| Formula | Symmetry | Case | Method | Result |
|---|---|---|---|---|
| ordered SnSe0.5S0.5 | Pmn21 | - | r²SCAN+rVV10 | calculated Kane energy EP of the lowest direct interband transition 2.39 eV |
| TaBO4 | I41/amd | - | r²SCAN | calculated Kane energy EP of the lowest direct interband transition 0.08 eV |
| AcAlO3 | Pm-3m | - | r²SCAN | calculated Kane energy EP of the lowest direct interband transition 0.00 eV |
| Ba3MoO6 | Fm-3m | gap: HSE06, wavelength: 589, thickness: 500 | r²SCAN | calculated Kane energy EP of the lowest direct interband transition 0.00 eV |
| CaCdPI | P63mc | gap: HSE06, wavelength: 589, thickness: 500 | r²SCAN | calculated Kane energy EP of the lowest direct interband transition 5.87 eV |
| orthorhombic zinc chloride | - | - | r²SCAN+D4 | calculated Kane energy EP of the lowest direct interband transition 2.34 eV; calculated offset of the absorption edge above Eg 0.04 eV |
| MgCdSn2P4 | I-42m | - | r²SCAN | calculated Kane energy EP of the lowest direct interband transition 3.78 eV; calculated offset of the absorption edge above Eg 0.20 eV |
| PbHg2Br3Cl3 | R3 | gap: HSE06, wavelength: 589, thickness: 500 | r²SCAN+rVV10 | calculated Kane energy EP of the lowest direct interband transition 0.22 eV |
| antimony phosphate | P21/m | - | r²SCAN+rVV10 | calculated Kane energy EP of the lowest direct interband transition 3.16 eV |
| K2CuGaP2 | Pmmn | - | r²SCAN+rVV10 | calculated Kane energy EP of the lowest direct interband transition 1.28 eV |
| β-silver iodide | P63mc | - | r²SCAN+rVV10 | calculated Kane energy EP of the lowest direct interband transition 3.86 eV |
| Rb2Hg3Sn2F12 | C2/m | - | r²SCAN+rVV10 | calculated Kane energy EP of the lowest direct interband transition 2.65 eV |
| AgCaTeF | P4/nmm | - | r²SCAN+rVV10 | calculated Kane energy EP of the lowest direct interband transition 3.51 eV |
| SrCd3O4 | Cmmm | - | r²SCAN | calculated Kane energy EP of the lowest direct interband transition 0.00 eV; calculated offset of the absorption edge above Eg 0.82 eV |
| Sn2BrF3 | P213 | - | r²SCAN | calculated Kane energy EP of the lowest direct interband transition 1.80 eV |
| ordered In0.5Ga0.5Cl2 | Pnna | - | r²SCAN+rVV10 | calculated Kane energy EP of the lowest direct interband transition 0.00 eV |